Computed values

Formula & System & Functional & Remark & Result \\
\hline
single gas-phase pair of neutral Lu and Pb atoms & lowest electronic state found, head-on collision, by centre-of-mass energy & scalar-relativistic Hartree-Fock & not checked against measurements & closest-approach distance at 300 eV 1.024 Å; closest-approach distance at 1000 eV 0.777 Å; closest-approach distance at 3000 eV 0.587 Å \\
an isolated pair of neutral Ca and V atoms & lowest electronic state found, head-on collision, by centre-of-mass energy & scalar-relativistic CCSD(T) & not checked against measurements; a point of its curve is missing & closest-approach distance at 30 eV 1.225 Å \\
single gas-phase pair of neutral Re and Tl atoms & lowest electronic state found, head-on collision, by centre-of-mass energy & scalar-relativistic MP2 & not checked against measurements & closest-approach distance at 300 eV 1.033 Å \\